| Formula | System | Method | Remark | Result |
|---|---|---|---|---|
| SiF4 adsorbate on a fluorinated α-Al2O3(0001) slab, 15.3 bridging F atoms/nm² | coverage 0.73 per nm², intact | ωB97M-V//r²SCAN+rVV10 | not checked against measurements | adsorption energy (negative if bound) -0.24 eV |
| CH3CHCHC(CH3)O on the (110) surface of molybdenum | - | RPBE//rev-vdW-DF2 | the same calculation in rev-vdW-DF2 missed its lab check | adsorption energy E_ads (negative = bound) -1.27 eV; ΔEf (vs. CH4(g), H2O(g), H2(g)) 4.69 eV |
| HfCl4 adsorbed on hydroxylated monoclinic HfO2(001), with 7.6 bridging OH per nm² | coverage 0.95 per nm², intact | RPA+rSE@PBEsol//r²SCAN+rVV10 | not checked against measurements; partly dissociated, with a bond stretched by over 18% | adsorption energy (negative if bound) -2.95 eV |
| ClF3 adsorbed on Si(100)-(2×1), with one OH and one H on each dimer, and every OH on the same side of the row | coverage 0.85 per nm², intact | ωB97M-V//r²SCAN+rVV10 | not checked against measurements; at best metastable, as a reacted form is lower in r2SCAN+rVV10 | adsorption energy (negative if bound) -0.45 eV |
| HCN adsorbed on Si-terminated NbSi2(10-12) | - | optB88-vdW//rev-vdW-DF2 | the same calculation in rev-vdW-DF2 missed its lab check | adsorption energy E_ads (negative = bound) -2.12 eV; ΔEf (vs. CH4(g), NH3(g), H2(g)) 0.97 eV |
| HfCl4/h-BN (freestanding monolayer) | coverage 0.74 per nm², intact | RPA+rSE@PBEsol//r²SCAN+rVV10 | not checked against measurements | adsorption energy (negative if bound) -0.40 eV |
| N2H4 on the (211) surface of iridium | - | optB88-vdW//rev-vdW-DF2 | the same calculation in rev-vdW-DF2 missed its lab check | adsorption energy E_ads (negative = bound) -2.02 eV; formation energy relative to NH3(g) and H2(g) -0.13 eV |
| Mn(MeCp)(CO)3 adsorbed on α-cristobalite SiO2(101) with 4.9 single silanols per nm² | coverage 0.61 per nm², intact | ωB97M-V//r²SCAN+rVV10 | the same calculation in r2SCAN+rVV10 missed its lab check | adsorption energy (negative if bound) -0.75 eV |
| Ru(cymene)(chd) adsorbed on Ru(0001) | chd: 1,3-cyclohexadiene, cymene: p-cymene | optB88-vdW//rev-vdW-DF2 | the same calculation in rev-vdW-DF2 missed its lab check | adsorption energy E_ads (negative = bound) -1.76 eV; reaction energy of formation from solid ruthenium, gaseous CH4 and gaseous H2 14.07 eV |
| CO adsorbed on a free monolayer of MoS2, with one top S in 16 missing | coverage 0.72 per nm², intact | rev-vdW-DF2//r²SCAN+rVV10 | not checked against measurements; its spin isn't that in which it was relaxed; not fully relaxed | adsorption energy (negative if bound) -1.02 eV |
| SiI4 on Si-terminated tetragonal WSi2(112) | - | rev-vdW-DF2 | this method missed its lab check; a pose with a barely broken bond is lower; some starts fell apart, so it may be short-lived | adsorption energy E_ads (negative = bound) -0.81 eV; ΔEf (vs. HI(g), SiH4(g), H2(g)) -3.48 eV |
| CF4 adsorbed on TiN(111) with a full monolayer of NH at the next N lattice sites | coverage 1.08 per nm², intact | rev-vdW-DF2 | not checked against measurements; an idealized termination | adsorption energy (negative if bound) -0.15 eV |
| adsorbed H2O2 on bare Rh(111) | coverage 1.01 per nm², intact | RPBE | the same calculation in r2SCAN+rVV10 missed its lab check; at best metastable, as a reacted form is lower in r2SCAN+rVV10 | adsorption energy (negative if bound) -0.13 eV |
| adsorbed SiF3I on silicon-terminated MoSi2(10-11) (hexagonal polymorph) | - | rev-vdW-DF2 | this method missed its lab check | adsorption energy E_ads (negative = bound) -0.36 eV; E_f (vs. HF(g), SiH4(g), HI(g), H2(g)) -4.78 eV |
| AlMe3 adsorbed on hydroxylated bixbyite Y2O3(111), with 3.1 bridging OH per nm² | coverage 0.52 per nm², intact | RPA+rSE@PBEsol//r²SCAN+rVV10 | not checked against measurements; counts from the monomer, though the vapour can be largely dimers | adsorption energy (negative if bound) -2.64 eV |
| RuO4 adsorbed on β-Si3N4(0001) with 6.0 OH and 6.0 NH per nm² | coverage 0.67 per nm², intact | HSE06-D3//r²SCAN+rVV10 | not checked against measurements; the surface is metastable, as it has a lower form | adsorption energy (negative if bound) -0.50 eV |